Crystal, Space group, Case, Functional, Remark, Result
KBiZr2O6, No. 38, -, GGA-PBE, -, hole conductivity effective mass (directional harmonic mean) 1.851 mₑ
SrMgOS, R3m, at 16 GPa, GGA-PBEsol, -, hole conductivity effective mass (directional harmonic mean) 0.605 mₑ
Pb2ZrSnO6, No. 8, -, GGA-PBE, -, hole conductivity effective mass (directional harmonic mean) 0.629 mₑ
CdHgZnS3, P3m1, -, GGA-PBE, -, hole conductivity effective mass (directional harmonic mean) 0.194 mₑ; isotropic shear modulus μ (Hill approximation) 19.52 GPa; modulus of elasticity (Hill average) 52.46 GPa; elastic modulus C11 83.99 GPa; elastic modulus C12 41.12 GPa
ordered CsPbBr1.5I1.5, No. 47, at 2 GPa, GGA-PBEsol, -, hole conductivity effective mass (directional harmonic mean) 0.079 mₑ
K2SeBr6 (potassium hexabromoselenate), No. 225, +1% uniaxial strain along [111], r²SCAN, doubtful, hole conductivity effective mass (directional harmonic mean) 1.085 mₑ
Pb2BiTaO6, No. 38, -, r²SCAN, -, hole conductivity effective mass (directional harmonic mean) 0.648 mₑ
MgZnSi2O6, C2/c, -, GGA-PBEsol, -, hole conductivity effective mass (directional harmonic mean) 4.898 mₑ